Task: estimate the r2SCAN meta-GGA result for BaIrPdGa2 (space group P4/nmm).
Answer: ρ × λ (worst axis) 26.7 ×10⁻¹⁶ Ω m²

Q: What does r2SCAN meta-GGA give for MoMn2B4 (space group Immm)?
A: The ρ × λ (worst axis) is 14.1 ×10⁻¹⁶ Ω m² and the degree of spin polarization of the current is -18 %.

Q: What does r2SCAN meta-GGA give for Nb4CoRh5 (space group P-1)?
A: The ρ × λ (worst axis) is 24.9 ×10⁻¹⁶ Ω m².

Q: What does r2SCAN meta-GGA give for MgCo3Ga2 (space group P4/mmm)?
A: The ρ × λ (worst axis) is 21.3 ×10⁻¹⁶ Ω m².

Q: What does r2SCAN meta-GGA give for WRh2Cu (space group Pmmn)?
A: The ρ × λ (worst axis) is 24.6 ×10⁻¹⁶ Ω m².

Task: estimate the r2SCAN meta-GGA result for CaRhIn (space group Pnma).
Answer: ρ × λ (worst axis) 17.7 ×10⁻¹⁶ Ω m²

Task: estimate the r2SCAN meta-GGA result for ScRh2Sn (space group I4/mmm).
Answer: ρ × λ (worst axis) 46.3 ×10⁻¹⁶ Ω m²

Q: What does r2SCAN meta-GGA give for Sc2MgPt3 (space group P4/mmm)?
A: The ρ × λ (worst axis) is 9.93 ×10⁻¹⁶ Ω m².

Q: What does r2SCAN meta-GGA give for Fe3Pt2 (space group P4/mmm)?
A: The ρ × λ (worst axis) is 20.1 ×10⁻¹⁶ Ω m² and the degree of spin polarization of the current is 57 %.

Q: What does r2SCAN meta-GGA give for MgRuIn (space group Cmcm)?
A: The ρ × λ (worst axis) is 23.3 ×10⁻¹⁶ Ω m².

Task: estimate the r2SCAN meta-GGA result for LaMgSn2 (space group I-42m).
Answer: ρ × λ (worst axis) 102 ×10⁻¹⁶ Ω m²

Q: What does r2SCAN meta-GGA give for Y4Au2Zn (space group R-3m)?
A: The ρ × λ (worst axis) is 36.6 ×10⁻¹⁶ Ω m².

Q: What does r2SCAN meta-GGA give for GdPdAl (space group P-62m)?
A: The ρ × λ (worst axis) is 27.7 ×10⁻¹⁶ Ω m² and the degree of spin polarization of the current is 8 %.

Task: estimate the r2SCAN meta-GGA result for MoMn2GeN (space group P4/mbm).
Answer: ρ × λ (worst axis) 19.2 ×10⁻¹⁶ Ω m²

Task: estimate the r2SCAN meta-GGA result for Ti3Ni2Pd2As4 (space group Pm).
Answer: ρ × λ (worst axis) 169 ×10⁻¹⁶ Ω m²

Q: What does r2SCAN meta-GGA give for Sc2Mg3Zr3 (space group Amm2)?
A: The ρ × λ (worst axis) is 62.9 ×10⁻¹⁶ Ω m².

Task: estimate the r2SCAN meta-GGA result for Pd4Cu5Ag (space group P4/mmm).
Answer: ρ × λ (worst axis) 13.7 ×10⁻¹⁶ Ω m²

Task: estimate the r2SCAN meta-GGA result for Hf8C5 (space group R-3m).
Answer: ρ × λ (worst axis) 32.4 ×10⁻¹⁶ Ω m²

Task: estimate the r2SCAN meta-GGA result for Hf2NiSi3 (space group Fmmm).
Answer: ρ × λ (worst axis) 48.8 ×10⁻¹⁶ Ω m²

Task: estimate the r2SCAN meta-GGA result for Ba2Pd5Sn3 (space group Ibam).
Answer: ρ × λ (worst axis) 30.7 ×10⁻¹⁶ Ω m²

Q: What does r2SCAN meta-GGA give for Sc2NTe (space group R-3m)?
A: The ρ × λ (worst axis) is 138 ×10⁻¹⁶ Ω m².

Q: What does r2SCAN meta-GGA give for Ba2Sr2Ga3 (space group C2/m)?
A: The ρ × λ (worst axis) is 82.9 ×10⁻¹⁶ Ω m².

Q: What does r2SCAN meta-GGA give for Nb6MnFe (space group I4/mmm)?
A: The ρ × λ (worst axis) is 17.4 ×10⁻¹⁶ Ω m².

Q: What does r2SCAN meta-GGA give for Sc2Rh3Au3 (space group Pmmm)?
A: The ρ × λ (worst axis) is 16.2 ×10⁻¹⁶ Ω m².

Task: estimate the r²SCAN+U result for Cu3GeCl2F6 (space group C2/m).
Answer: ρ × λ (worst axis) 357 ×10⁻¹⁶ Ω m² and degree of spin polarization of the current -100 %

Q: What does r2SCAN meta-GGA give for Hf3ZrAl8 (space group R3m)?
A: The ρ × λ (worst axis) is 55.1 ×10⁻¹⁶ Ω m².

Task: estimate the r2SCAN meta-GGA result for Mg5Ir6Sn (space group Cmmm).
Answer: ρ × λ (worst axis) 10.3 ×10⁻¹⁶ Ω m²

Q: What does r2SCAN meta-GGA give for CrFeRh (space group I4mm)?
A: The ρ × λ (worst axis) is 161 ×10⁻¹⁶ Ω m².

Task: estimate the r2SCAN meta-GGA result for Y3Rh5B2 (space group P4/mbm).
Answer: ρ × λ (worst axis) 23.6 ×10⁻¹⁶ Ω m²

Q: What does r2SCAN meta-GGA give for Sr5PdPt (space group P21/m)?
A: The ρ × λ (worst axis) is 77.4 ×10⁻¹⁶ Ω m².

Q: What does r2SCAN meta-GGA give for Pd4AuSb (space group C2/m)?
A: The ρ × λ (worst axis) is 15.0 ×10⁻¹⁶ Ω m².

Task: estimate the r2SCAN meta-GGA result for Ba2Ag5Ga5 (space group Amm2).
Answer: ρ × λ (worst axis) 32.7 ×10⁻¹⁶ Ω m²